Calculated properties

Calculations on Mg4InGaSb2N8 in Pm with DFT-r2SCAN (remark: doubtful: two programs disagree under PBEsol) yield an enthalpy of formation of -0.5 eV atom⁻¹.

With MACE-MPA-0 (machine-learned potential), we obtain for TiNb2Cr in P4/mmm a volume per atom of 16 Å³ per atom.

With r²SCAN+rVV10, we obtain for AuInGe2O6 in R3 a volume per atom of 11 Å³ per atom.

With MACE-MPA-0 (machine-learned potential), we obtain for CoIr3Pt8 in C2/m an enthalpy of formation of 0.0 eV atom⁻¹.

With rVV10, we obtain for Nb4Si3GeSe4 in I-42m a volume per atom of 19 Å³ per atom.

With DFT (LDA), we obtain for ReVS3Se in P3m1 a volume per atom of 16 Å³ per atom.

Calculations on GaSBr in C2/m with PET-OMat-S+D3(BJ) (machine-learned potential) yield a volume per atom of 26 Å³ per atom.

Calculations on Co2PdSn4 in R-3m with MACE-MPA-0 (machine-learned potential) (remark: without LO-TO splitting) yield an ω_max(Γ) of 200 1/cm.

Calculations on Ag2CaPbBr6 in R3 with PET-OMAD-S (machine-learned potential) (remark: without LO-TO splitting) yield an ω_max(Γ) of 178 1/cm.

Calculations on Y4SnN2S in P-6m2 with PET-MAD-S 1.6 (machine-learned potential) (remark: without LO-TO splitting) yield an ω_max(Γ) of 391 1/cm.

With r²SCAN-L, we obtain for CsCl-type RhAl ((110)-plane biaxial strain: -2%) a volume per atom of 13 Å³ per atom.

Calculations on Li2ReCl6 in R-3 with HSE06+D3(BJ) yield an enthalpy of formation of -1.4 eV atom⁻¹.

With SevenNet-0 (machine-learned potential), we obtain for In5AlP6 in R3 a C44 of 26.76 GPa, an isotropic Poisson ratio (VRH) of 0.291, an empirical Vickers hardness estimate of 4.252 GPa, a polycrystalline longitudinal sound velocity of 4.716 km s⁻¹, a polycrystalline transverse sound velocity of 2.559 km s⁻¹ and a Debye temperature from elastic constants of 289.5 K.

Calculations on LaZn2Al2 in I4/mmm with WC yield an enthalpy of formation of -0.4 eV atom⁻¹.

Calculations on Zn2SiO4 in I-42m with PET-OMat-S+D3(BJ) (machine-learned potential) yield a C44 of 50.41 GPa, an isotropic Poisson ratio (VRH) of 0.353, a polycrystalline longitudinal sound velocity of 5.889 km s⁻¹, a polycrystalline transverse sound velocity of 2.808 km s⁻¹ and a Debye temperature from elastic constants of 404.9 K. In experiments on Zn2SiO4 (willemite, R-3), the Debye temperature is 815 K (298 K, calorimetric, effective value from room-temperature heat capacity).

With MS0, we obtain for V2Pt3Zn in P4/mmm (+1.5% uniaxial strain along [001]) a DOS within ~0.2 eV of EF of 0.511 states/eV per atom, an energy difference ΔE with respect to the unstrained lattice of 2.471 meV/atom and a uniaxial tensile stress (negative in compression) of 3.734 GPa.

Calculations on brookite TiO2 in Pbca (-0.8% strain applied along the [001] axis) with GFN1-xTB (tight binding) yield a calculated direct band gap of 2.115 eV. In the lab, unstrained TiO2 (brookite, Pbca) shows a band gap of 3.2 eV.

Calculations on Zn2TiSnO6 in R3 with DFT-PBEsol yield a relative permittivity εr (electronic contribution, averaged over directions) of 5.440, a zero-frequency electronic refractive index (directional average) of 2.332 and an optical birefringence (extraordinary minus ordinary) of -0.190.

With MACE-MPA-0 (machine-learned potential), we obtain for YRu2P2 in I4/mmm (at the lattice parameters of ScRu2P2) (remark: without LO-TO splitting) an ω_max(Γ) of 435 1/cm.

Calculations on In3AlN3P in Cm with DFT-PBEsol yield a lowest zone-centre optic mode frequency (negative when imaginary) of 98.97 1/cm.

Calculations on ScPd2Zn3 in P6/mmm with DFT-HSE06 yield an enthalpy of formation of -0.7 eV atom⁻¹.

Calculations on Sn5Si2C in P3m1 (under 4 GPa pressure) with optB86b-vdW yield a DOS within ~0.2 eV of EF of 0.277 states/eV per atom.

With DFT-HSE06, we obtain for LaIrGe2Sn in I4mm an enthalpy of formation of -0.7 eV atom⁻¹.

With DFT-r2SCAN, we obtain for V2Nb5 in R-3m a lowest zone-centre optic mode frequency (negative when imaginary) of 102.7 1/cm.

With DFT-PBEsol, we obtain for NaLiO in Cmmm (remark: doubtful: the cell and its end members may not have kept one structure) an enthalpy of mixing ΔH_mix from the P42/mnm end members Li2O and Na2O of 36.19 meV/atom.

Calculations on MnVF6 in R-3 with BLYP (remark: doubtful: it includes the strain energy of another functional's geometry) yield an enthalpy of formation of -2.8 eV atom⁻¹.

With optB86b-vdW, we obtain for L12 PtPd3 ((001)-plane biaxial strain: -1%) (remark: without LO-TO splitting) an ω_max(Γ) of 223 1/cm.

Calculations on HgMg3SeTe3 in Amm2 with DD-r²SCANH+SOC yield a calculated energy gap of 2.1 eV.

Calculations on YNbSe4 in C2/c ((010)-plane biaxial strain: +1%) with DFT-HSE06 yield a calculated energy gap of 0.4 eV.

With SG4, we obtain for TaVW2 in P2/m a volume per atom of 16 Å³ per atom.

Calculations on CaCdSe2 in R-3m with DFT-PBEsol yield a Hill shear modulus of 27.61 GPa, a modulus of elasticity (Hill average) of 71.90 GPa, a C11 of 100.3 GPa, a C12 of 42.31 GPa and a C13 of 42.52 GPa.

With DFT (LDA), we obtain for RbKCaH4 in I4mm (+3.6% [001]/[100] shear strain) an energy difference ΔE with respect to the unstrained lattice of 0.786 meV/atom and a τ of 0.387 GPa.